First-principles data

Q: What does rev-vdW-DF2//r2SCAN+rVV10 give for the etch step *Ga + *NH + HF(g) + H2O(g) → *Ga-F + *NH-H + H2O(g) (HF splitting its H-F bond over Ga and NH, with H2O as the proton's relay) on GaN(10-10), with one NH2 on each top Ga and one H on each top N (0.99 nm² cell) (remark: not checked against measurements; a lower path may exist)?
A: The activation barrier (from the adsorbed state) is 2.45 eV, the transition-state energy (relative to the separated reactants) is 1.01 eV and the reverse barrier (from the adsorbed products) is 0.24 eV.

Q: What does r2SCAN molecular dynamics give for the recoil ejection of Hf from the surface of reconstructed bare monoclinic HfO2(001) with O then replaced by S at 2.8 per nm² (kick along the outward normal to the Hf atom, which has 4 Hf-O and 2 Hf-S bonds to the surface and lies 1.16 Å below the highest atom, 1.06 nm² cell at 0 K, one trajectory after a recoil of 16.98 eV, the departing fragment being the kicked atoms with any ligands that hung on them, less any that have broken away)?
A: The magnetic moment within the departing fragment's atomic spheres (at 13.77 fs) is 0.00 μB, the magnetic moment within the departing fragment's atomic spheres (at 25.47 fs) is 0.00 μB, the magnetic moment within the departing fragment's atomic spheres (at 40.96 fs) is 0.00 μB, the magnetic moment within the departing fragment's atomic spheres (at 58 fs) is 0.00 μB, the magnetic moment within the departing fragment's atomic spheres (at 72.98 fs) is 0.00 μB and the magnetic moment within the departing fragment's atomic spheres (at 93.98 fs) is 0.00 μB.

Q: What does rev-vdW-DF2 give for adsorbed CH2CH → adsorbed CH2C + adsorbed H on η2-CuAl(001) with Al/Cu termination, lattice axes labelled so that b < c < a?
A: The C-H distance in the transition state (breaking bond) is 1.89 Å, the magnitude of the transition state's imaginary frequency (rigid slab) is 673 cm-1, the net Bader charge on the adsorbate in the transition state is -2.01 e and the zero-point correction to the forward barrier is -0.15 eV.

Q: What does r2SCAN molecular dynamics give for the recoil ejection of Si(OH) from the surface of a-Si2N2O with surface densities of 1.7 NH2, 3.4 OH and 3.4 NH per nm² (kick along the outward normal to the group Si(OH) as a whole, which has 1 Si-O and 2 Si-N bonds to the surface and whose Si lies 2.26 Å below the highest atom, 1.18 nm² cell at 0 K, one trajectory after a recoil of 21.47 eV, the departing fragment being the kicked atoms with any ligands that hung on them, less any that have broken away) (remark: a learned potential made the glass)?
A: The rise of the departing fragment (at 67.68 fs) is 3.51 Å, the rise of the departing fragment (at 87.48 fs) is 4.03 Å, the rise of the departing fragment (at 105.2 fs) is 4.51 Å and the rise of the departing fragment (at 126.77 fs) is 5.02 Å.

Task: estimate the PBEsol on r2SCAN+rVV10 geometries result for perovskite-type SrZrO3 with 2 Ga on the Zr sublattice and 1 vacancy on the O sublattice per 8 formula units (lowest arrangement found, stress-free, space group Amm2, pseudocubic axes a ≤ b ≤ c) (remark: this method missed its lab check).
Answer: optical permittivity along a 4.58, optical permittivity along b 4.58 and optical permittivity along c 4.46

Q: What does r2SCAN meta-GGA give for a carbon–lanthanum defect pair (CO–LaZr) in m-ZrO2 (charge 0, at a 4-fold site of O, C1 symmetry, local vibrational mode: the highest of 2, mainly a stretch of O-C) (remark: its lab check passed, but had no case like this)?
A: The harmonic wavenumber is 1051 cm-1, the harmonic wavenumber (¹³C in place of ¹²C at the defect's C) is 1028 cm-1 and the harmonic wavenumber (¹⁸O in place of ¹⁶O at an O 1.40 Å from the defect's C) is 1027 cm-1.

Task: estimate the TASK result for arsenic vacancy near the interface of (110)-oriented In0.5Ga0.5As with Al2O3 (7.1 Å into the In0.5Ga0.5As from interface 1, the upper (110) face of In0.5Ga0.5As against Al2O3, at a site bonded to 2 Ga + 2 In) (remark: one site in one model; one charge is only metastable; includes a wider rearrangement of the stack; the same calculation in HSE06 missed its lab check).
Answer: transition level above valence band of In0.5Ga0.5As (-1/-2) 1.19 eV, transition level above valence band of In0.5Ga0.5As (-1/-3) 1.10 eV and transition level above valence band of In0.5Ga0.5As (-2/-3) 1.01 eV

Q: What does PBEsol ΔSCF on r2SCAN+rVV10 geometries give for an O atom (bonded to C, and to Ru of the surface; one of 3 alike) of intact adsorbed Cr(CO)6 on bare (0001)-oriented ruthenium surface (coverage 0.99 per nm²) (remark: its lab check passed, but had no case like this; at best metastable, as a reacted form is lower)?
A: The core-level O 1s binding energy (from the Fermi level, calibrated to one measured line) is 530.98 eV.

Q: What does DFT (PBEsol) give for tin at the coincidence-lattice interface between Ru(0001) and the Si-terminated (111) face of cubic 3C-SiC (one solute atom per 0.76 nm², matched at 4:3 surface cells, rotated by 30°, SiC strained by 1.4% and 1.4%) (remark: the same calculation in r2SCAN missed its lab check; an idealized interface, with no sites tried inside the SiC; includes a transfer of charge that parted faces wouldn't have)?
A: The Rice-Wang change in the work of separation per solute atom (negative if embrittling) (solute on the SiC fracture surface) is -1.68 eV.

Q: What does HSE06 on r2SCAN geometries give for an O atom (bonded to 2 In and 1 Ga; 3.95 Å from the defect) at an O vacancy holding one H (charge -1; as H on metal; the missing O was bonded to 1 In and 2 Ga; nearest metals Ga at 2.0 Å, Ga at 2.2 Å, In at 2.3 Å, In at 2.8 Å and In at 3.5 Å) in amorphous In-Ga-O with In:Ga = 1:1 (remark: such values missed their lab check; a learned potential made the glass; metals trap two of the electrons, and in HSE06 such forms are almost never as stable as charge +1; includes a lasting rearrangement of the glass)?
A: The quadrupole coupling C_Q of ¹⁷O is 5.59 MHz.

Task: estimate the r2SCAN+rVV10 result for a free-standing (010) film of 6 cation layers cut from polar orthorhombic (Pca21) HfO2 (polar axis c, 2×1 cell, bare, doped with 2 Al for Hf and 1 O vacancy per 53 Å² cell, dopants in the second cation layer at the face with the higher vacuum level before doping) (remark: this method missed its lab check; the doped film is only metastable with the dopants in the middle).
Answer: segregation energy from the film's middle (negative if favorable) -0.179 eV per Al

Task: estimate the PBEsol on HSE06 geometries result for a carbon–tungsten defect pair (CO–WHf) in ZrHfO4 [Pc] (polar orthorhombic phase, Hf and Zr in alternate (001) planes, charge -1, spin 1/2, on the O site with 1 Hf and 2 Zr at a mean 2.11 Å, about C1 symmetry, nucleus: Zr with 6 O at 2.10 to 2.28 Å and 1 C at 2.15 Å, 3.53 Å from the atom with the most spin) (remark: not checked against measurements).
Answer: quadrupole coupling eQVzz/h of ⁹¹Zr -24.1 MHz

Task: estimate the r2SCAN on HSE06 geometries result for a mercury substitutional on aluminum (HgAl) in corundum (Al2O3) (charge +1, spin 1, about C3 symmetry, nucleus: O with 4 Al at 1.86 to 1.98 Å, 4.74 Å from the atom with the most spin, mean of 3 alike) (remark: in a test radical the isotropic part was over 25% off the all-electron value).
Answer: isotropic ¹⁷O hyperfine coupling a -3.08 MHz and axial ¹⁷O hyperfine coupling b (A∥ = a + 2b) -2.58 MHz

Q: What does HSE06 on r2SCAN geometries give for an O atom (bonded to 3 In; 2.85 Å from the defect) at interstitial H (charge -1; as H on metal; nearest metals In at 1.9 Å, In at 2.0 Å, Zn at 2.7 Å, In at 2.9 Å and In at 3.5 Å) in amorphous In-Zn-O with In:Zn = 5:1 (remark: such values missed their lab check; a learned potential made the glass; usually not the lowest form at this charge; includes a lasting rearrangement of the glass)?
A: The quadrupole coupling C_Q of ¹⁷O is 4.79 MHz.

Task: estimate the r2SCAN+rVV10 with HSE06 band edges result for a lead substitutional on antimony (PbSb) in orthorhombic Sb2Se3 [Pnma] (on the 4c site with 6 Se neighbours at a mean 2.95 Å, with the pure elements as reservoirs) (remark: not checked against measurements).
Answer: formation energy with Fermi level in mid gap -0.60 eV and most stable charge with Fermi level in mid gap -1 e

Q: What does r2SCAN+rVV10//rev-vdW-DF2 give for the reaction Ir(EtCp)(chd)* + O* → Ir(chd)* + cyclo[C(CH2CH3)(O)CHCHCHCH]* on Ir(111) precovered with 5.0 O per nm² (1.61 nm² cell, chd: 1,3-cyclohexadiene) (remark: the same calculation in rev-vdW-DF2 missed its lab check on clean surfaces' barriers; an adsorbed state may be short-lived; the path may rise further; only an estimate, as no saddle converged)?
A: The activation barrier from the separately adsorbed reactants is 1.08 eV.

Task: estimate the HSE06 hybrid DFT result for a •N=Si2 center near the Si3N4 interface with polar GaN surfaces (2.4 Å into the amorphous Si3N4 from interface 2, the N face, (000-1), of GaN against Si3N4, total charge +1, reaction: N-H + H on an anion → bare N + H2) (remark: one path at one site in one model; the atom ends bonded to another, not bare; HSE06 and r2SCAN have different tops; not checked against measurements).
Answer: reverse barrier 1.04 eV

Q: What does rev-vdW-DF2 give for subsurface interstitial B under the TiN(100) surface (1.4 B atoms/nm², most stable site up to 2.15 Å deep)?
A: The height of B above the clean surface's top atoms is -0.69 Å, the distance from B to the nearest N is 1.53 Å, the distance from B to the nearest Ti is 2.05 Å and the Bader charge of B is 1.62 e.

Task: estimate the RPBE ΔSCF on r2SCAN+rVV10 geometries result for a C atom (bonded to 3 H and N; one of 2 alike) of intact adsorbed SiH3(NMe2) on p(2×1)-O/Mo(110) (0.5 ML, threefold hollow) (coverage 0.89 per nm²) (remark: not checked against measurements; at best metastable, as a reacted form is lower; the hole is probably overscreened in this small cell).
Answer: core-level C 1s binding-energy shift (relative to C bonded to 3 H and N in gaseous SiH3(NMe2), after adding the adsorbate-free surface's work function) -0.77 eV

Q: What does r2SCAN+rVV10 give for SiMe3Cl adsorbed on α-quartz SiO2(10-10) with 7.6 vicinal silanols per nm² (coverage 0.76 per nm², intact) (remark: this method missed its lab check)?
A: The adsorption energy (negative if bound) is -0.45 eV.

Q: What does scalar-relativistic Hartree-Fock give for an isolated Lu⁰–Hg⁰ atom pair (lowest electronic state found, relative to the separate atoms) (remark: not checked against measurements)?
A: The interaction energy (0.45 Å apart) is 7533.6 eV, the interaction energy (0.5 Å apart) is 5303.9 eV, the interaction energy (0.6 Å apart) is 2685.4 eV, the interaction energy (0.7 Å apart) is 1473.2 eV, the interaction energy (0.8 Å apart) is 846.2 eV and the interaction energy (0.9 Å apart) is 503.0 eV.

Q: What does r2SCAN+rVV10 give for a surface Al atom (bonded to F and 3 N; 1.7 Å below the adsorbate-free surface's top heavy atom; one of 3 alike) beside intact adsorbed SiMe3(NMe2) on AlN(0001), with three F for every four top Al atoms (coverage 1.00 per nm²) (remark: the slab has an unscreened polarization field; a bond of the surface opens)?
A: The bond length Al-F is 1.66 Å, the shortest bond length Al-N is 1.89 Å and the longest bond length Al-N is 1.93 Å.

Q: What does HSE06 on r2SCAN+rVV10 geometries give for Mg and Ti co-doped wurtzite AlN (8.33% and 8.33% of cation sites, respectively) ((0001) film at +3% biaxial strain, one quasi-random Al40Mg4Ti4N48 cell, uniform polarization reversal through the layered hexagonal structure) (remark: not checked against measurements)?
A: The switching barrier is 122.3 meV per formula unit.

Q: What does r2SCAN meta-GGA give for an O atom (bonded to 3 Ga; 3.04 Å from the defect) at an O vacancy (charge 0; the missing O was bonded to 2 In and 2 Ga; nearest metals Ga at 1.5 Å, In at 1.8 Å, In at 2.2 Å, Ga at 2.5 Å and Ga at 3.7 Å) in amorphous In-Ga-O with In:Ga = 1:2 (remark: not checked against measurements; a learned potential made the glass; with the core hole its sign may differ)?
A: The initial-state O 1s binding-energy shift (relative to its element's mean in the defect-free film) is -0.25 eV and the initial-state O 1s binding-energy shift (relative to the same atom without the defect) is -0.15 eV.

Q: What does r2SCAN+rVV10 give for a surface O atom (bonded to Ga, and to Hf of the adsorbate; 0.3 Å below the adsorbate-free surface's top heavy atom) beside the adsorbed product of the step O-H* + O-Hf(NEtMe)3* → (O)2Hf(NEtMe)2* + HNEtMe (earlier: Hf(NEtMe)4 binds at O-H and loses NEtMe as HNEtMe) on a-InGaZnO4 functionalized with OH at 6.9 groups/nm² (coverage 0.86 per nm²) (remark: one small patch, and a learned potential made the glass; the surface is metastable, as it has a lower form; the product may have lower forms)?
A: The bond length O-Ga is 1.92 Å and the bond length O-Hf (to the adsorbate) is 1.88 Å.

Task: estimate the r2SCAN+rVV10 result for the reaction SiH4(g) → SiH3* + H* (dissociative adsorption; SiH3 goes to the N rest atom and H to the In adatom) at an adatom and the nearest rest atom (bare In and bare N) on clean InN(000-1)-(2×2) surface with In adatoms (1.30 nm² cell).
Answer: Si-N distance at the transition state (a bond that the reaction forms) 1.89 Å, H-In distance at the transition state (a bond that the reaction forms) 2.43 Å, Si-H distance at the transition state (a bond that the reaction breaks) 1.58 Å and lower bound on the transition state's imaginary frequency 63 cm-1

Q: What does LAK on r2SCAN geometries give for an O atom (bonded to 1 In and 3 Zn; 3.43 Å from the defect) at an O vacancy (charge +2; the missing O was bonded to 4 In; nearest metals In at 2.4 Å, In at 2.5 Å, In at 2.5 Å, In at 2.7 Å and Zn at 3.5 Å) in amorphous In-Zn oxide (In:Zn = 2:1) (remark: such values missed their lab check; a learned potential made the glass; the sign means little, as η is near 1)?
A: The quadrupole coupling C_Q of ¹⁷O is 1.36 MHz.

Q: What does r2SCAN meta-GGA give for the 60 Ga atoms in amorphous Ga-Zn-O with Ga:Zn = 5:1 (defect-free, quenched sample 8) (remark: not checked against measurements; a learned potential made the glass)?
A: The mean initial-state Ga 1s binding-energy shift (of the 33 bonded to 4 O, relative to the mean of all) is -0.04 eV and the mean initial-state Ga 1s binding-energy shift (of the 25 bonded to 5 O, relative to the mean of all) is 0.03 eV.

Task: estimate the PBE0-D3(BJ)//ωB97X-D3(BJ) result for the abstraction reaction F + Rh(Me-amd)(CO)2 → HF + Rh(CH3NC(CH3)NCH2)(CO)2 (gas phase) (Me-amd: N,N'-dimethylacetamidinate) (remark: the same calculation in ωB97M-V missed its lab check on transition metals' reaction enthalpies).
Answer: reaction enthalpy at 298 K -205.3 kJ/mol

Q: What does G0W0@ωB97X-D3(BJ)//ωB97X-D3(BJ) give for gaseous Sc(tBu)Cl2 (name: (tert-butyl)dichloroscandium) (remark: not checked against measurements)?
A: The binding energy of occupied level 7 (counted from the highest, with levels of like energy grouped) is 13.8 eV, the binding energy of occupied level 8 (counted from the highest, with levels of like energy grouped) is 14.6 eV, the binding energy of occupied level 9 (counted from the highest, with levels of like energy grouped) is 15.4 eV, the binding energy of occupied level 10 (counted from the highest, with levels of like energy grouped) is 16.1 eV, the binding energy of occupied level 11 (counted from the highest, with levels of like energy grouped) is 18.4 eV and the binding energy of occupied level 12 (counted from the highest, with levels of like energy grouped) is 22.5 eV.

Q: What does PBEsol on HSE06 geometries give for Au on Si's site next to interstitial Fe in diamond cubic Si [Fd-3m] (charge -1, spin 2, about Cs symmetry, nucleus: Si with 4 Si at 2.34 to 2.41 Å and 1 Fe at 2.57 Å, 2.57 Å from the atom with the most spin) (remark: the ground state is unsure; another electronic state than HSE06's; not a gapped ground state in this method; the isotropic part lacks core polarization)?
A: The isotropic ²⁹Si hyperfine coupling a is -4.46 MHz and the axial ²⁹Si hyperfine coupling b (A∥ = a + 2b) is 1.09 MHz.

Q: What does r2SCAN+rVV10 give for a shorted capacitor of wurtzite Al0.67Sc0.33N (0001) on Ti-ended TiN(111) and under W(110) (8 cation planes thick, ordered alloy with zigzag chains of the rarer cation, rock-salt TiN and bcc W strained to fit the film, abrupt single-domain model) (remark: not checked against measurements)?
A: The lower principal strain of the bottom electrode to fit the film (positive if tensile) is -5.6 %, the higher principal strain of the bottom electrode to fit the film (positive if tensile) is -5.1 %, the lower principal strain of the top electrode to fit the film (positive if tensile) is -4.7 % and the higher principal strain of the top electrode to fit the film (positive if tensile) is 3.2 %.